r²SCAN with HSE06 band edges run on LaAsO4 [No. 88], As_i finished: emission FWHM at room temperature for electron capture in charge state +4 = 0.75 eV
r²SCAN run on CaIn5O8 [No. 216], (110)-oriented surface, outermost layer half a plane of O, subsurface half a plane of In, half a plane of O and CaIn3O4 finished: electron work function = 4.35 eV
r²SCAN run on Mn5SiB2 [No. 140], dilute O_B (remark: with a chemical potential of -0.94 eV for the replaced atom) finished: dissolution energy from the elemental solute = -0.41 eV
r²SCAN+U run on V3O5F3 [No. 9], (010)-oriented surface, outermost layer F, subsurface F and 2 O finished: energy of occupied surface states above the valence band maximum = 0.36 eV, average surface stress (f_xx + f_yy)/2 (positive in tension) = -0.8 N/m